DFT results

transition-state theory on HSE06-D3(BJ)//r2SCAN+rVV10 predicts that the reaction C5H13O2Si* + H* → C3H8 + C2H6O2Si* at a full inhibitor layer of trimethoxy(propyl)silane (bound by Si(nPr)(OMe)3 + H* → SiC5H13O2* + CH4O; 2.8 per nm²) on amorphous SiO2 with 4.1 OH per nm² (1.45 nm² cell) (remark: r2SCAN+rVV10 missed its lab check on layers' densities and losses; a higher saddle may lie on the way; one patch of a glass that a learned potential made; the loss may only thin the layer; the slab has a lower form) has a log10 of the net rate per site in s⁻¹ at 150 °C, ignoring competing reactions of -17.9, a log10 of the net rate per site in s⁻¹ at 250 °C, ignoring competing reactions of -12.1, a log10 of the net rate per site in s⁻¹ at 350 °C, ignoring competing reactions of -8.1 and a log10 of the net rate per site in s⁻¹ at 450 °C, ignoring competing reactions of -5.3.